Simulation summary

| Formula | Case | Functional | Remark | Ruthenium 3d5/2 core-electron binding energy shift (ΔCEBE) from the same level in the substrate [eV] | Initial-state Ru 3d5/2 chemical shift referenced to the substrate signal [eV] | Screening component of the substrate-referenced ruthenium 3d5/2 binding-energy shift [eV] |
|---|---|---|---|---|---|---|
| clean (110) surface of RuAl | surface Ru atom (bonded to 6 Al and 4 Ru, and to I of the adsorbate; 0.1 Å above the adsorbate-free surface's top heavy atom; one of 2 alike) beside intact adsorbed HI, adsorbate coverage of 1.00 per nm² | r2SCAN ΔSCF on r2SCAN+rVV10 geometries | its lab check passed, but had no case like this; at best metastable, as a reacted form is lower | -0.03 | 0.08 | -0.11 |